Simulation summary

gas-phase reaction TeH(tBu) → TeH + tBu; PBE0-D3(BJ); Te-C distance to the leaving ligand in the reactant 2.189 Å; total Wiberg-Mayer bond order to the leaving ligand 0.92; relaxed force constant of the bond that breaks 172 N/m; Bader charge on the leaving ligand in the reactant -0.12 e; electronic dissociation energy to unrelaxed fragments 252 kJ/mol
3C-SiC (F-43m), vacancy of C, 3C polytype, charge +1, spin 1/2, about Cs symmetry, nucleus: Si with 4 C at 1.88 to 1.89 Å, 5.44 Å from the atom with the most spin, mean of 4 alike; hybrid DFT (HSE06); net spin on the atom (in its Voronoi cell) 0.008 electrons; net s spin on the atom (in its PAW sphere) 0.001 electrons; net p spin on the atom (in its PAW sphere) 0.003 electrons; net d spin on the atom (in its PAW sphere) 0.001 electrons